compound, symmetry, system, functional, remark, average electron effective mass [mₑ]
Sr2ZrSnO6, #87, "(110) biaxial strain, ε = -2%", DFT-PBE, doubtful, 0.49
NaCsGeH6, #216, -, DFT-PBEsol, -, 0.39
SiWO5, #6, -, DFT-PBE, -, 2.71
BaSrTi2O6, #225, -, DFT-PBE, -, 0.55
HfZr2TiO8, #6, "(001) biaxial strain, ε = -3%", DFT-PBE, -, 2.22
Lu2YSc3O9, P3m1, +3% biaxial strain in the (0001) plane, AM05, -, 1.57
In3ScAl2N6, #157, -, DFT-PBEsol, -, 0.19
GaAlSe3, #155, -, DFT-r2SCAN, -, 0.05